| compound | space group | system | method | remark | result |
|---|---|---|---|---|---|
| Na6SeS5 | P-62m, hexagonal | (11-20) slab | r2SCAN+rVV10 | - | specific surface energy 0.42 J m-2 |
| Sr3NiCu2 | Pnma, orthorhombic | - | r²SCAN | - | E_f 0.00 eV/atom |
| Ag6Be3SnMoSiTe12 | Cm, monoclinic | - | HSE06 | - | calculated band gap 0.20 eV |
| Hf18Si19 | P-4m2, tetragonal | - | LDA | - | G 99 GPa; Young's modulus of elasticity 248 GPa |
| Cu2WTe4 | P-421c, tetragonal | - | rev-vdW-DF2 | - | magnetization M 0.00 μB/atom |
| Mg2WMoN4 | Pmmn | - | HSE06 | - | calculated band gap 1.36 eV |
| InSn2S6 | P-3m1, trigonal | - | r2SCAN+rVV10 | - | E_f -0.43 eV/atom |
| Hf2V2WO12 | Pbcn, orthorhombic | - | r²SCAN | - | calculated band gap 3.58 eV |
| ordered Ta0.5Nb0.5C | P63/mmc, hexagonal | - | r²SCAN | - | magnetization M 0.00 μB/atom |
| WMo7Re | C2/m, monoclinic | (0 0 1) slab | r²SCAN | on (001), next to Re | DFT-r2SCAN reaction barrier for H2O dissociation starting from the free molecule and clean surface 0.11 eV; DFT-r2SCAN reaction barrier for H2O dissociation from the adsorbed molecular precursor 0.68 eV; r²SCAN transition state energy for dissociative chemisorption of H2O 0.11 eV; r2SCAN energy of H2O fragments coadsorbed on neighboring sites -1.09 eV |
| GdCu18In9Ga8O36 | P1, triclinic | - | HSE06 | - | calculated minimum direct energy gap 1.96 eV |
| NaLi2Ti2Ga3 | P4/nmm | (001) surface | r2SCAN+rVV10 | - | specific surface energy 0.21 J m-2 |